transition-state theory on HSE06-D3(BJ)//r2SCAN+rVV10 predicts that the reaction [CHO2]* + HfCl4 → Cl* + [CHO2]HfCl3 at a full inhibitor layer of HCOOH (bound by HCOOH + NH2* → CHO2* + NH3; 4.3 per nm²), less one molecule per cell, on a-Si3N4 surface bearing 4.3 NH2 groups and 4.3 NH groups per nm² (lateral cell area 1.16 nm², under 10 Pa of gas) (remark: not checked against measurements; an unconfirmed saddle; its edge-sharing tetrahedra may be unusually reactive; one patch of a glass that a learned potential made; the slab has a lower form; with estimated vibrations) has an Arrhenius E_a of the reaction from the adsorbed state at 250 °C of 1.28 eV, a base-10 logarithm of the unimolecular rate constant from the adsorbed state in s⁻¹ at 250 °C of 0.8, a log10 of the reverse rate constant in s⁻¹ at 250 °C of 6.0 and a log10 of the reaction probability per surface collision at 250 °C of -2.1. transition-state theory on rev-vdW-DF2//r2SCAN+rVV10 gives the reaction TiCl4 → TiCl3* + Cl* on bare Co(0001) (0.84 nm² cell, gas at 10 Pa) (remark: this method missed its lab check on sticking probabilities) an Arrhenius E_a of the reaction from the adsorbed state at 250 °C of 0.23 eV, a base-10 logarithm of the unimolecular rate constant from the adsorbed state in s⁻¹ at 250 °C of 10.7, a log10 of the reverse rate constant in s⁻¹ at 250 °C of 10.3 and a log10(forward TOF / s⁻¹) at 250 °C, without the back reaction of 4.2. transition-state theory on r2SCAN+rVV10 gives the reaction Mo(NtBu)2(NMe2)2 → Mo(NtBu)2(NMe2)* + NMe2* (Mo(NtBu)2(NMe2)2 = bis(tert-butylimido)bis(dimethylamido)molybdenum) at a full inhibitor layer of butanal (bound by butanal → C4H7O* + ½ H2; 4.0 per nm²), less one molecule per cell, on clean (110) facet of W (lateral cell area 1.48 nm², under 10 Pa of gas) (remark: not checked against measurements; the inhibitors move aside, over an unknown barrier; with estimated vibrations) an Arrhenius E_a of the reaction from the adsorbed state at 250 °C of 1.72 eV, a log10(ν / s⁻¹) of the reaction out of the adsorbed state at 250 °C of 9.3, a base-10 logarithm of the unimolecular rate constant from the adsorbed state in s⁻¹ at 250 °C of -7.3, a log10 of the reverse rate constant in s⁻¹ at 250 °C of -0.6 and a log10(forward TOF / s⁻¹) at 250 °C, without the back reaction of -13.4. transition-state theory on HSE06-D3(BJ)//r2SCAN+rVV10 gives the reaction C3H9Si* + H2 → C3H10Si + H* at a full inhibitor layer of hexamethyldisilazane (bound by SiMe3(NHSiMe3) + H* → SiC3H9* + SiC3H11N; 2.8 per nm²) on amorphous SiO2 with 4.1 OH per nm² (1.45 nm² cell, gas at 10 Pa) (remark: r2SCAN+rVV10 missed its lab check on layers' densities and losses; one patch of a glass that a learned potential made; the slab has a lower form) an Arrhenius E_a of the reaction from the adsorbed state at 250 °C of 2.46 eV, a base-10 logarithm of the unimolecular rate constant from the adsorbed state in s⁻¹ at 250 °C of -14.6, a log10 of the reverse rate constant in s⁻¹ at 250 °C of -3.8, a log10 of the desorption rate constant of the gaseous product in s⁻¹ at 250 °C of 12.7 and a log10 of the reaction probability per surface collision at 250 °C of -26.2. transition-state theory on ωB97M-V//r2SCAN+rVV10 gives the reaction O-H* + Hf(NMe2)4 → O-Hf(NMe2)3* + HNMe2 (Hf(NMe2)4 = tetrakis(dimethylamido)hafnium) at a full inhibitor layer of trimethoxy(phenyl)silane (bound by SiPh(OMe)3 + H* → SiC8H11O2* + CH4O; 2.5 per nm²), less one molecule per cell, on a-HfO2 slab with 6.7 surface OH per nm² (lateral cell area 1.19 nm², under 10 Pa of gas) (remark: not checked against measurements; a higher saddle may lie on the way; a surface atom is drawn up, over an unknown barrier; an unconfirmed saddle; one patch of a glass that a learned potential made; the reference layer relaxed to a lower form; with estimated vibrations) an Arrhenius E_a of the reaction from the adsorbed state at 250 °C of 1.00 eV, a base-10 logarithm of the unimolecular rate constant from the adsorbed state in s⁻¹ at 250 °C of 0.7, a log10 of the reverse rate constant in s⁻¹ at 250 °C of 6.7 and a log10 of the reaction probability per surface collision at 250 °C of -8.8. transition-state theory on rev-vdW-DF2//r2SCAN+rVV10 predicts that the reaction Mo(C6H6)2 → C12H11Mo* + H* (by C-H scission, on the surface's metal atoms) on pristine TiN(100) (lateral cell area 1.16 nm², under 10 Pa of gas) (remark: this method missed its lab check on sticking probabilities) has an Arrhenius E_a of the reaction from the adsorbed state at 250 °C of 1.07 eV and a base-10 logarithm of the unimolecular rate constant from the adsorbed state in s⁻¹ at 250 °C of 2.1. transition-state theory on r2SCAN+rVV10 gives the reaction Ru(tmm)(CO)3 → Ru(CO)3* + tmm* (Ru(tmm)(CO)3 = tricarbonyl(trimethylenemethane)ruthenium) at a full inhibitor layer of aniline (bound by aniline → C6H6N* + ½ H2; 5.4 per nm²) on clean (111) facet of Cu (lateral cell area 1.48 nm², under 10 Pa of gas) (remark: not checked against measurements; a structure isn't fully relaxed; a surface atom is drawn up, over an unknown barrier; from a constrained structure, not a true saddle; its electronic state is in doubt; with estimated vibrations) an Arrhenius E_a of the reaction from the adsorbed state at 250 °C of 3.60 eV, a log10(ν / s⁻¹) of the reaction out of the adsorbed state at 250 °C of 13.3, a base-10 logarithm of the unimolecular rate constant from the adsorbed state in s⁻¹ at 250 °C of -21.4 and a log10 of the reaction probability per surface collision at 250 °C of -36.5. transition-state theory on r2SCAN+rVV10 predicts that the reaction [C6H6N]* + Mo(C6H6)2 → [C6H6N]Mo(C6H6)* + C6H6 at a full inhibitor layer of aniline (bound by aniline + OH* → C6H6N* + H2O; 4.5 per nm²), less one molecule per cell, on a-Al2O3 slab with 7.2 surface OH per nm² (lateral cell area 1.11 nm², under 10 Pa of gas) (remark: not checked against measurements; from a constrained structure, not a true saddle; one patch of a glass that a learned potential made; the slab has a lower form; the true top may be higher; with estimated vibrations) has an Arrhenius E_a of the reaction from the adsorbed state at 250 °C of 2.55 eV, a log10(ν / s⁻¹) of the reaction out of the adsorbed state at 250 °C of 13.5 and a base-10 logarithm of the unimolecular rate constant from the adsorbed state in s⁻¹ at 250 °C of -11.1. transition-state theory on r2SCAN+rVV10 gives the reaction Hthd → thd* + H* (by O-H scission; Hthd = 2,2,6,6-tetramethyl-3,5-heptanedione (enol)) on bare Mo(110) (1.54 nm² cell, gas at 10 Pa) (remark: this method missed its lab check on sticking probabilities) an Arrhenius E_a of the reaction from the adsorbed state at 250 °C of 0.45 eV, a log10(ν / s⁻¹) of the reaction out of the adsorbed state at 250 °C of 13.2, a base-10 logarithm of the unimolecular rate constant from the adsorbed state in s⁻¹ at 250 °C of 8.9, a log10 of the reverse rate constant in s⁻¹ at 250 °C of -6.2 and a log10 of the reaction probability per surface collision at 250 °C of 0.0. transition-state theory on r2SCAN+rVV10 gives the reaction PhNMe2 → C8H10N* + H* (by C-H scission; PhNMe2 = N,N-dimethylaniline) on clean (0001) facet of Ru (lateral cell area 1.01 nm², under 10 Pa of gas) (remark: this method missed its lab check on sticking probabilities) an Arrhenius E_a of the reaction from the adsorbed state at 250 °C of 0.63 eV, a log10(ν / s⁻¹) of the reaction out of the adsorbed state at 250 °C of 12.9, a base-10 logarithm of the unimolecular rate constant from the adsorbed state in s⁻¹ at 250 °C of 6.8, a log10 of the reverse rate constant in s⁻¹ at 250 °C of 3.6 and a log10 of the reaction probability per surface collision at 250 °C of 0.0. transition-state theory on optB88-vdW//r2SCAN+rVV10 predicts that the reaction Ru(tmm)(CO)3 → Ru(tmm)(CO)2* + CO (Ru(tmm)(CO)3 = tricarbonyl(trimethylenemethane)ruthenium) at a full inhibitor layer of acetylacetone (enol) (bound by Hacac + OH* → C5H7O2* + H2O; 2.8 per nm²), less one molecule per cell, on Cu2O(100) with 5.6 bridging OH per nm² (a model of copper's native oxide) (1.43 nm² cell, gas at 10 Pa) (remark: not checked against measurements; from a constrained structure, not a true saddle; with estimated vibrations) has an Arrhenius E_a of the reaction from the adsorbed state at 250 °C of 1.71 eV, a base-10 logarithm of the unimolecular rate constant from the adsorbed state in s⁻¹ at 250 °C of -4.1, a log10 of the reverse rate constant in s⁻¹ at 250 °C of 8.3 and a log10 of the reaction probability per surface collision at 250 °C of -15.0. transition-state theory on r2SCAN+rVV10 gives the reaction C3H9OSi* + H2 → C3H10OSi + H* at a full inhibitor layer of (dimethylamino)trimethylsilane (bound by SiMe3(NMe2) + H* → SiC3H9* + C2H7N; 2.7 per nm²) on amorphous MoO3 slab with a surface OH density of 4.1 per nm², modeling the native oxide on molybdenum (lateral cell area 1.46 nm², under 10 Pa of gas) (remark: this method missed its lab check on layers' densities and losses; a higher saddle may lie on the way; one patch of a glass that a learned potential made) an Arrhenius E_a of the reaction from the adsorbed state at 250 °C of 1.29 eV, a log10(ν / s⁻¹) of the reaction out of the adsorbed state at 250 °C of 11.2, a base-10 logarithm of the unimolecular rate constant from the adsorbed state in s⁻¹ at 250 °C of -1.2, a log10 of the reverse rate constant in s⁻¹ at 250 °C of 7.5 and a log10 of the reaction probability per surface collision at 250 °C of -15.7. transition-state theory on optB88-vdW//r2SCAN+rVV10 predicts that the reaction O-[C3H9Si]* + Ru(EtCp)2 → O-Ru(EtCp)* + [C3H9Si]EtCp (Ru(EtCp)2 = bis(ethylcyclopentadienyl)ruthenium) at a full inhibitor layer of (dimethylamino)trimethylsilane (bound by SiMe3(NMe2) + H* → SiC3H9* + C2H7N; 3.9 per nm²) on a-Ta2O5 slab with 4.7 surface OH per nm² (lateral cell area 1.27 nm², under 10 Pa of gas) (remark: not checked against measurements; crowded by its periodic images; from a constrained structure, not a true saddle; one patch of a glass that a learned potential made; the slab has a lower form; with estimated vibrations) has an Arrhenius E_a of the reaction from the adsorbed state at 250 °C of 6.63 eV and a base-10 logarithm of the unimolecular rate constant from the adsorbed state in s⁻¹ at 250 °C of -51.8. transition-state theory on optB88-vdW//r2SCAN+rVV10 predicts that the reaction O-H* + butanal → O-(butanal·H)* on a-TiO2 slab with 4.1 surface OH per nm² (lateral cell area 1.46 nm², under 10 Pa of gas) (remark: r2SCAN+rVV10 missed its lab check on sticking probabilities; one patch of a glass that a learned potential made) has an Arrhenius E_a of the reaction from the adsorbed state at 250 °C of 0.64 eV, a base-10 logarithm of the unimolecular rate constant from the adsorbed state in s⁻¹ at 250 °C of 5.8, a log10 of the reverse rate constant in s⁻¹ at 250 °C of 10.2 and a log10(forward TOF / s⁻¹) at 250 °C, without the back reaction of 3.2.